First-principles data

Compound, Symmetry, Functional, Remark, "E_mix (ref. ZnO and ZnS, both P63mc) [meV/atom]"
Zn8SO7, "P3m1, No. 156", LDA, doubtful: it includes the strain energy of another functional's geometry, 44.17